DFT results

We ran DFT-PBEsol on NiAs-type SnCu (space group P6_3/mmc) (-2% [0001] uniaxial strain) and found that its ab-plane electron-phonon resistivity at 300 K is 4.943 μΩ-cm, its c-axis electron-phonon resistivity at 300 K is 6.635 μΩ-cm, its λ_ep is 0.323 and its electronic mean free path ℓ at 300 K is 17.20 nm.

When TiZr2N3 (space group P-3m1) (on the lattice of HfZr2N3) is calculated with DFT-PBEsol, the ab-plane electron-phonon resistivity at 300 K is 25.01 μΩ-cm, the c-axis electron-phonon resistivity at 300 K is 22.07 μΩ-cm, the λ_ep is 0.857 and the electronic mean free path ℓ at 300 K is 3.542 nm.